Computed values

ZrTa2 [P-3m1, No. 164] (spin-orbit: if heavy) was studied in Eliashberg theory (on r2SCAN's linear response, with PBEsol's spin-orbit correction), where its coherence length without defects in r2SCAN, with any correction for spin-orbit coupling equals 10 nm, its spread of the superconducting gap over the Fermi surface in r2SCAN, with any correction for spin-orbit coupling equals 23 % and its product of λ and the phonons' mean square energy in r2SCAN, with any correction for spin-orbit coupling equals 220 meV².
A (120) slab of AgO2 [P42/mnm, No. 136] was studied in r2SCAN, where its surface energy equals 0.5 J/m2.
Within r2SCAN+rVV10, ordered BeSe0.5S0.5 [P-4m2, No. 115] (temperature: 300) is found to have a lattice thermal conductivity along c at 300 K by the Boltzmann equation in r2SCAN of 64.47 W/(m K).
Within HSE06, AlGe2Si2As [P3m1, No. 156] is found to have a calculated least direct gap of 1.15 eV.
The (130) surface of ScTc2SiC [Cmcm] was studied in r2SCAN, where its work function equals 4.1 eV.
Sc6N5 [C2/m] was studied in linear response in r2SCAN, where its electron-phonon coupling λ equals 0.18.
Within r2SCAN, AcTaO4 [P21/c] is found to have a bulk modulus of 102 GPa.
ZnSb2O4 [P42/mbc] was studied in r2SCAN+rVV10, where its density equals 5.82 g/cm³, its energy above competing phases equals -10 meV/atom and its cohesive energy equals 4.19 eV/atom.
Within r2SCANh, CaHgTi2O6 [Cmcm, No. 63] is found to have a volume of 11 Å³/atom.
ordered GaSe0.75S0.25 [P63/mmc, No. 194] was studied in r2SCAN+rVV10, where its formation energy equals -0.7 eV/atom.
Within r2SCAN+U, 2H delafossite CuFeO2 is found to have a calculated Kane energy of the transition across the least direct gap of 0.06 eV, a calculated height of the onset of absorption above the band gap of 0.10 eV, a birefringence at 589 nm of 0.363 and a refractive index at 589 nm of 2.78.
CuAl4 [I4/mmm, No. 139] was studied in PBEsol, where its magnetic moment equals 0.0 μB/atom.
Within r2SCAN, Li4Al2Ti5Nb4O25 [P1, No. 1] is found to have a density of 3.90 g/cm³.
Within an independent-particle absorption spectrum (r2SCAN, shifted to HSE06's gap), Ba2ZrPoO6 [Fm-3m, No. 225] is found to have a calculated height of the onset of absorption above the band gap of 0.05 eV, a birefringence at 589 nm of 0.000 and a refractive index at 589 nm of 2.25.
Within r2SCAN+U, CrWO4 [Cmmm] (temperature: 300) (remark: without scattering by spins) is found to have a lattice thermal conductivity in its best direction at 300 K by the Boltzmann equation in r2SCAN+U of 63.35 W/(m K), a mean lattice thermal conductivity with one isotope of each element at 300 K by the Boltzmann equation in r2SCAN+U of 41.09 W/(m K), a lattice thermal conductivity along a at 300 K by the Boltzmann equation in r2SCAN+U of 30.01 W/(m K), a lattice thermal conductivity along b at 300 K by the Boltzmann equation in r2SCAN+U of 28.17 W/(m K) and a lattice thermal conductivity along c at 300 K by the Boltzmann equation in r2SCAN+U of 63.35 W/(m K).
NaAlO2 [P63/mmc] (temperature: 300, grain: 2) was studied in r2SCAN, where its lattice thermal conductivity in its best direction at 300 K by the Boltzmann equation in r2SCAN equals 26.14 W/(m K), its mean lattice thermal conductivity with one isotope of each element at 300 K by the Boltzmann equation in r2SCAN equals 21.85 W/(m K), its share of the heat-carrying phonons' scattering that is by four-phonon collisions at 300 K by the Boltzmann equation in r2SCAN equals 6.1 %, its free path beyond which half of the heat is carried at 300 K by the Boltzmann equation in r2SCAN equals 12.7 nm, its lattice thermal conductivity along a at 300 K by the Boltzmann equation in r2SCAN equals 26.14 W/(m K) and its lattice thermal conductivity along b at 300 K by the Boltzmann equation in r2SCAN equals 26.14 W/(m K).
Within HSE06, Bi2PTe3Br3 [P31m] is found to have a calculated least direct gap of 1.52 eV.
Within G0W0 from r2SCAN, with spin-orbit coupling where it matters, averaged at 300 K, over all directions, GaAlO3 [R-3, No. 148] is found to have a mean hole mass by G0W0 of 1.92 mₑ.
Na4CdP2 [R-3m, No. 166] was studied in r2SCAN+rVV10, where its formation energy equals -0.4 eV/atom.
As measured, ZnS (phase not stated) has a thermal conductivity of 27 W/(m K) (polycrystal, CVD, multispectral grade). Within Boltzmann equation in r2SCAN, hexagonal ZnS (temperature: 300) is found to have a mean lattice thermal conductivity at 300 K by the Boltzmann equation in r2SCAN of 36.49 W/(m K), a lattice thermal conductivity in r2SCAN at 300 K in the worst direction of 36.1 W/(m K), a ratio of the best direction's lattice thermal conductivity to the worst's at 300 K by the Boltzmann equation in r2SCAN of 1.04, a mean width of the phonons, as a share of their frequency, at 300 K by the Boltzmann equation in r2SCAN of 1.84 % and a share of the lattice thermal conductivity that is tunnelling between modes at 300 K by the Boltzmann equation in r2SCAN of 0.20 %.
AgRh3As2Se6 [P1, No. 1] was studied in r2SCAN+rVV10, where its bulk modulus equals 118 GPa.
Within r2SCAN+rVV10, a (332) slab of NF3 [I-43d, No. 220] is found to have a surface energy of 0.1 J/m2.
Zr4N3 [I4/mmm] was studied in linear response in r2SCAN, where its electron-phonon coupling λ equals 0.75.
CaAg6Mg2Ge4O12 [C2/m] was studied in r2SCAN, where its bulk modulus equals 124 GPa.